r²SCAN gives R3m InGaZnO₄ with Tl substituted for 6.25% of the Zn atoms (7.7×10²⁰ cm⁻³) (periodically doped crystal, Ga and Zn segregated by layer, neutral dopants, cell held at the pristine r2SCAN size and shape, no spin-orbit interaction) (remark: the same calculation in HSE06 missed its lab check) a calculated change in the band gap (undoped host with as many electrons in jellium) of -0.001 eV, a rise of the absorption edge (undoped host with as many electrons in jellium) of 1.007 eV, an optical effective mass (undoped host with as many electrons in jellium) of 0.390 m_e and a unscreened plasma energy (undoped host with as many electrons in jellium) of 1.65 eV.